{"compound": "URh2Ge2", "space_group": "P4/nmm", "method": "HSE03", "remark": "not the ground state", "net moment [μB per atom]": 0.49}
{"compound": "hexagonal MgLaCu₂(101̄0) surface", "space_group": "No. 194", "system": "film 11.9 angstroms in thickness", "method": "r2SCAN+SOC", "remark": "doubtful: it includes the strain energy of another functional's geometry", "surface energy [J/m²]": 1.32}
{"compound": "Hf3Ti3CuTe2", "space_group": "P-62m", "method": "PBEsol", "density of states within about 0.4 eV of the Fermi level [states/eV per atom]": 0.760, "energy of mixing from Hf6CuTe2 and Ti6CuTe2 in the P-62m structure [meV/atom]": 57.93}
{"compound": "triclinic NbReS₄", "space_group": "No. 2", "system": "Bi substituting for Nb, 1 out of 6", "method": "LDA", "density of states within about 0.4 eV of the Fermi level [states/eV per atom]": 0.352}